DFT results

When BaTiAs2O8 in P-3, no. 147 is calculated with optB86b-vdW, the calculated minimum direct band gap is 2.831 eV.
We ran HSE06 on Sr4ZnO5 in I4/m, no. 87 and found that its calculated minimum direct band gap is 4.084 eV.
We ran HSE06 on MgZrS2 in P63/mmc, no. 194 (constrained to the MgZrSe2 lattice) and found that its calculated minimum direct band gap is 1.208 eV.
When Rb2KNb3O9 in P3m1, no. 156 (under an applied pressure of 12 GPa) is calculated with OFR2, the calculated minimum direct band gap is 2.237 eV.
We ran HSE06+D3(BJ) on C12H8AuN5O3 in C2 (-1.5% biaxial strain in the (001) plane) and found that its calculated minimum direct band gap is 2.324 eV.
We ran HISS on tetragonal tungsten bronze K0.6Li0.4NbO3 in P4/mbm, no. 127 (+3% (110) biaxial strain, out-of-plane dimension fixed) and found that its calculated minimum direct band gap is 4.106 eV. Measurements on unstrained K0.6Li0.4NbO3 (P4bm) find a band gap of 3.2 eV (298 K).
We ran HSEsol on CO2-I (under an applied pressure of 2 GPa) and found that its calculated minimum direct band gap is 8.666 eV.
We ran B1WC on LiSb3O4F2 in Amm2, no. 38 and found that its calculated minimum direct band gap is 3.637 eV.
We ran PBEsol on Al2SSeTe in Cm and found that its calculated minimum direct band gap is 1.159 eV.
We ran LDA on ordered In0.5Ga0.5S0.5Se0.5 in Pmn21, no. 31 (+2% biaxial strain parallel to (001)) and found that its calculated minimum direct band gap is 1.248 eV.
We ran HSE06 on Ge4SeTe3 in Cm (-3.6% biaxial strain in the (001) plane, other dimensions held) and found that its calculated minimum direct band gap is 0.774 eV, its strain-induced change in total energy is 20.88 meV per atom and its average of the two in-plane principal stresses (tension taken as positive) is -3.920 GPa.
We ran HSE06 on Ba3CdO4 in Amm2, no. 38 and found that its calculated minimum direct band gap is 1.564 eV and its median optical transition energy is 9.107 eV.